DFT results

Within revTPSS, CaAlNbIr2 in I-4m2 is found to have an enthalpy of formation of -0.49 eV atom⁻¹.

SnSr₂O₂SeS in Cm was studied in SevenNet-l3i5 (machine-learned potential), where its enthalpy of formation equals -1.87 eV atom⁻¹.

Within BEEF-vdW, Pd₂Ti₃ in I4/mmm is found to have a cell volume per atom of 16.4 Å³/atom.

tricopper silicide (Cu₃Si) in Pm3̄m was studied in DFT (PBEsol), where its computed band gap equals 0.00 eV.

Within r2SCAN+D3(BJ), BFCl₂ in Cmcm (at p = 6 GPa) (remark: without LO-TO splitting) is found to have a maximum zone-center phonon frequency (no LO-TO splitting) of 1273 cm⁻¹.

ordered Hf₀.₅Ti₀.₅Al in P4/mmm ([001]–[110] shear strain: +1.5%) was studied in MS-PBEl, where its near-Fermi-level density of states (DOS, window half-width ≈ 0.2 eV) equals 0.751 states/eV per atom, its mean magnitude of the group velocity on the Fermi surface equals 4.390 10⁵ m/s, its strain energy per atom equals 1.337 meV/atom and its shear stress equals 1.634 GPa.

Within DFT (r2SCAN), PtSnHfSe₆ in Cm is found to have an average electron effective mass of 0.79 m_e.

Within PET-OMAD-S (machine-learned potential), AlGaAu₂Ca in I4̄m2 is found to have a shear modulus (VRH average) of 18.17 GPa, a Young's modulus E in the Hill approximation of 50.57 GPa, an elastic constant C11 of 85.28 GPa, an elastic constant C12 of 62.96 GPa, an elastic constant C13 of 80.31 GPa and an elastic constant C33 of 122.3 GPa.

In4TeSe2S in Cm (-4.5% biaxial strain in the (100) plane) was studied in r2SCAN+D3(BJ), where its maximum first-shell Se–neighbour separation r_max equals 2.625 Å and its strain perpendicular to the (100) plane equals 3.316 %.

Within WC, SrCaO2 in I41/amd (+3% uniaxial strain along [110]) is found to have a computed smallest valence-to-conduction band gap at the same k-point of 3.292 eV.

Within hybrid DFT (HSE06), ε-Ti2N in P42/mnm (+0.75% uniaxial strain along [110]) is found to have a min. optical phonon freq. at Γ (imag. as negative) of 70.79 cm⁻¹.

Within vdW-DF3-opt1, InCa₂O₃F in P4/nmm is found to have an average electron effective mass of 0.38 m_e.